At the DFT-PBE level, Zr2Hf3N5 (space group #166) shows a N(E) within ~0.4 eV of EF of 0.322 states/eV per atom.

According to PET-OMat-S (machine-learned potential), a neutral Pb vacancy defect (Vac_Pb) (6-fold site) in Pb2Ni3S2 (space group #166) (28-site supercell, all Δμ = 0 relative to the elemental phases) has an energy of formation of 1.2 eV.

According to PBE+D3(BJ), 2H-silicon carbide (space group #186) has a theoretical direct gap Eg,dir of 4.022 eV. In the lab, SiC (cubic, F-43m) shows a smallest direct gap of 6.0 eV (300 K).

According to SevenNet-0 (machine-learned potential), Ga2InScO6 (space group #8) has a bulk modulus K of 132 GPa.